Within r2SCAN, H interstitial near the amorphous Al$_2$O$_3$/amorphous InGaZnO$_4$ interface (5.2 Å into the amorphous Al2O3 from interface 2, bonded to 1 O at charge +1, bonded to 3 Al at charge -1) (remark: one site in one model; shallow levels aren't counted) is found to have an equilibrium charge state over the entire bandgap of amorphous InGaZnO$_4$ of 1 e.

Within HSE06, V_O + Cl near the interface of a-SiO$_2$ on a-InGaZnO$_4$ (model 2) (0.5 Å into the amorphous InGaZnO4 from interface 2) (remark: one site in one model; shallow levels aren't counted; includes a wider rearrangement of the stack) is found to have an equilibrium charge state over the entire bandgap of amorphous InGaZnO$_4$ of 1 e.